| Crystal | Space group | Functional | Result | observed |
|---|---|---|---|---|
| Na2Cu6S5 | I-4m2 | r²SCAN | density 4.61 g/cm³; energy above competing phases 60 meV/atom; cohesive energy 3.59 eV/atom; states at Fermi level 0.51 per eV per atom | - |
| V3Mo2O12 | P-1 | r²SCAN | density 4.27 g/cm³; energy above competing phases 72 meV/atom; cohesive energy 5.80 eV/atom | - |
| K2TiF6 | P-3m1 | PBE | density 2.83 g/cm³; energy above competing phases 13 meV/atom; cohesive energy 4.81 eV/atom | density = 3.012 g/cm³ (trigonal, 288 K) |
| LiBaBO3 | P2_1/c | r²SCAN | density 4.46 g/cm³; energy above competing phases -43 meV/atom; cohesive energy 5.89 eV/atom | - |